First-principles data

DD-PBE0 on HSE06 geometries predicts that the point defect Os(Al) in wurtzite AlN (charge -2, spin 3/2, about C3v symmetry, nucleus: N with 3 Al at 1.82 Å and 1 Os at 2.10 Å, 2.1 Å from the atom with the most spin) has an isotropic hyperfine parameter A_iso of ¹⁴N of 0.05 MHz, a ¹⁴N anisotropic hyperfine constant b (A∥ = a + 2b) of -0.87 MHz, an e²Qq/h (¹⁴N) of 1.66 MHz and a ∫(ρ↑ − ρ↓) dV over the atom's Voronoi cell of 0.100 electrons.